amorphous In-Ga-Zn oxide (In:Ga:Zn = 1:1:2), Ga atom (bonded to 4 O; 2.78 Å from the defect) at interstitial H (charge -1; as a hydroxyl; nearest metals Zn at 2.4 Å, Zn at 2.4 Å, Zn at 2.5 Å, Ga at 2.8 Å and In at 3.0 Å) by r2SCAN meta-GGA (remark: not checked against measurements; a learned potential made the glass; it may ionize in a larger cell; metals trap two of the electrons, and in HSE06 such forms are almost never as stable as charge +1; without the cell's charged background, about 0.2 eV higher per unit of positive charge; with the core hole its sign may differ) => initial-state gallium 1s core-electron binding energy minus its mean value in the film without defects -0.36 eV, initial-state chemical shift of the Ga 1s XPS binding energy from the same atom's defect-free value 0.09 eV
amorphous In-Ga-Zn oxide (In:Ga:Zn = 1:3:2), O atom (bonded to 2 In, 1 Ga and 1 Zn; 2.69 Å from the defect) at interstitial H (charge -1; as a hydroxyl; nearest metals Zn at 2.4 Å, In at 2.7 Å, Ga at 2.7 Å, Zn at 2.7 Å and In at 2.8 Å) by HSE06 on r2SCAN geometries (remark: such values missed their lab check; a learned potential made the glass; metals trap two of the electrons, and in HSE06 such forms are almost never as stable as charge +1; includes a lasting rearrangement of the glass; the sign means little, as η is near 1) => ¹⁷O quadrupolar coupling constant C_Q 3.23 MHz
zinc-blende GaAs (F-43m), As on Ga's site, charge +1, spin 1/2, about Td symmetry, nucleus: As with 4 Ga at 2.45 to 2.46 Å, 3.94 Å from the atom with the most spin, mean of 12 alike by DD-PBE0 on HSE06 geometries (remark: the isotropic part lacks core polarization) => Fermi contact hyperfine constant of ⁷⁵As 20.3 MHz, ⁷⁵As dipolar hyperfine coupling A_dip (A∥ = A_iso + 2A_dip) 3.08 MHz
amorphous Si3N4 with 4.3×10¹⁴ cm⁻² NH2 and 4.3×10¹⁴ cm⁻² NH, reaction N-H* + MoCl5 → N-MoCl4* + HCl at a full inhibitor layer of dichlorodimethylsilane (bound by SiMe2Cl2 + H* → SiC2H6Cl* + HCl; 2.6 per nm²), 1.16 nm² surface unit cell, gas-phase pressure of 10 Pa by transition-state theory on HSE06-D3(BJ)//r2SCAN+rVV10 (remark: not checked against measurements; from a constrained structure, not a true saddle; its edge-sharing tetrahedra may be unusually reactive; its electronic state is in doubt; one patch of a glass that a learned potential made; the slab has a lower form; with estimated vibrations) => Arrhenius activation energy of the reaction from the adsorbed state at 400 °C 0.44 eV, log10 of the first-order rate constant for reaction of the adsorbed species, in s⁻¹, at 400 °C 7.4
amorphous InGaZnO_x (In/Ga/Zn molar ratio 5/1/6), O atom (bonded to 1 In and 3 Zn; 3.89 Å from the defect) at an O vacancy (charge +2; the missing O was bonded to 2 In and 2 Zn; nearest metals In at 2.5 Å, Zn at 2.6 Å, Zn at 2.6 Å, Zn at 2.6 Å and In at 2.7 Å) by LAK on r2SCAN geometries (remark: such values missed their lab check; a learned potential made the glass) => ¹⁷O quadrupolar coupling constant C_Q 2.26 MHz
interstitially incorporated N2 molecule in amorphous indium-gallium oxide (In:Ga molar ratio of 2:1), at a void-edge site hosting molecular N2 at q = 0, neither N coordinated to a metal, E_F = E_C, N2 gas reference by DD-PBE0 (remark: a learned potential made the glass; not checked against measurements; without dispersion; one site in one model) => ΔE_f (charge 0) 1.23 eV
gas-phase reaction WOF4(OMe2) → WOF4 + Me2O by a collision-limit estimate on PBE0-D3(BJ) (remark: not checked against measurements) => upper limit of log10 k∞ (k∞ in s⁻¹) at 200 °C 9.3, upper limit of log10 k∞ (k∞ in s⁻¹) at 300 °C 10.7, upper limit of log10 k∞ (k∞ in s⁻¹) at 400 °C 11.7
α-cristobalite SiO2(101) with 4.9 single silanols per nm², Mo atom (in C8H19MoN2; bonded to H and 2 N, and to O of the surface) of the adsorbed product of the step O-Mo(NtBu)2(NMe2)* → O-MoH(NtBu)2* + MeN=CH2 (earlier: Mo(NtBu)2(NMe2)2 binds at O-H and loses NMe2 as HNMe2), coverage 0.61 per nm² by r2SCAN+rVV10 (remark: the product may have lower forms) => bond length d(Mo-H) 1.69 Å, distance from Mo to its nearest bonded N neighbour 1.73 Å, largest bonded Mo–N distance 1.77 Å, molybdenum–oxygen bond distance to the surface 1.94 Å, height h above the top non-H atom of the adsorbate-free slab 1.4 Å